Computed values

1. amorphous ternary oxide containing indium and gallium in a mole ratio of 1 to 1, O vacancy (charge +1; the missing O was bonded to 1 In and 2 Ga; nearest metals In at 1.5 Å, Ga at 1.8 Å, Ga at 3.5 Å, Ga at 3.5 Å and In at 3.5 Å): HSE06 on r2SCAN geometries (remark: not checked against measurements; a learned potential made the glass; this form is never the stable one in HSE06) square root of the second central moment of the full EPR spectrum due to In, Ga and H hyperfine interactions 252.1 mT, rms width of the whole ESR spectrum from In, Ga and H hyperfine coupling with the dominant nucleus omitted 22.8 mT, normalized participation ratio of the spin density (~180-atom cell) 0.040
2. elementary step CH3C(CH)O* + O* → CH3C(C)O* + OH* on Mo(321): harmonic transition-state theory on rev-vdW-DF2 (remark: this method missed its lab check on barriers) base-10 logarithm of the per-site forward rate constant in s⁻¹ at 200 °C and unit coverages 1.3, base-10 logarithm of the per-site forward rate constant in s⁻¹ at 300 °C and unit coverages 3.3, base-10 logarithm of the per-site forward rate constant in s⁻¹ at 400 °C and unit coverages 4.7, log₁₀(k_−1/s⁻¹), reverse step, per site with θ = 1 for each reacting adsorbate, T = 300 °C 3.4